{"compound": "low-density amorphous structure of InGaZnO4 at 5.24 grams per cubic centimetre", "system": "O atom (bonded to 2 In and 1 Zn at 1.88 to 2.08 Å), sample 8, generated by quenching, no defect introduced", "method": "r2SCAN with semicore states", "remark": "such values missed their lab check; a learned potential made the glass", "oxygen-17 quadrupolar coupling C_Q [MHz]": 5.47}